Computed values

1. aluminum bromide (AlBr<sub>2</sub>) [C2/m, no. 12], at the lattice parameters of GaBr<sub>2</sub>: HSE06+D3 mean distance to the nearest neighbour 2.330 Å, mean distance from the Al site to its 4 nearest neighbours 2.423 Å
2. Ti2SSe3 [P-1]: LDA (remark: doubtful: it includes the strain energy of another functional's geometry) formation energy -1.2 eV per atom